Computed values

Crystal  Space group  System  Method  Remark  Result
Ag8As  I4/mmm  (100) surface, 4.3 Å film  DFT (LDA)  -  work function φ 4.23 eV
stannite SnHgCu2Se4  I-42m, No. 121  substitutional Be impurity at the Sn site, 1 in every 4 substituted  DFT-PBEsol  doubtful: the moment doesn't fit the electron count, so bands are partly filled on this k-mesh  calculated occupied-unoccupied gap 0.000 eV
Ga12FeMn  Amm2, No. 38  substitutional Si impurity at the Ga site (next to 1 Fe and 10 Ga), 1 in every 24 substituted  DFT-HSE06  doubtful: it includes the strain energy of another functional's geometry  energy of substitution 0.67 eV
CsPSSe2(110) surface  Immm, No. 71  film thickness 5.7 Å  DFT-r2SCAN  -  conduction band minimum below the vacuum level 3.19 eV
Mo6Nb5Ta  C2/m, No. 12  substitutional Mn impurity at the Nb site (site 3 of 3), 1 in every 10 substituted  SG4  -  electronic density of states near the Fermi level (within about 0.4 eV) 0.680 states/eV per atom
Nb2Ta2HfC5  R-3m, No. 166  -  r2SCAN+SOC  -  electronic density of states near the Fermi level (within about 0.4 eV) 0.281 states/eV per atom
Nb5Se2  I4/mmm, No. 139  -  rVV10  -  electronic density of states near the Fermi level (within about 0.4 eV) 0.764 states/eV per atom
Cu2PtSc4Mg  R-3m, No. 166  -  DFT-HSE06  -  calculated energy band gap 0.00 eV